Calculations on a Si atom (bonded to 1 H at 1.48 Å, 2 O at 1.61 to 1.64 Å and 1 Si at 2.36 Å; bonded to the added H; 0.6 Å into the Si from the interface) at a regular Si-Si bond with added 2 H (charge 0; 1.3 Å into the Si from the interface) in a stack of SiO₂/Si(001) (model 2) with HSE06 ΔSCF (remark: atoms' shifts narrowly missed their lab check; one small model of the interface; atoms move off their sites; the named bond stays whole, and another breaks; the frozen core made Si's shifts 12% too large in test molecules) yield a ΔE_B(Si 2p) referenced to the mean E_B inside the Si without the defect of 1.80 eV.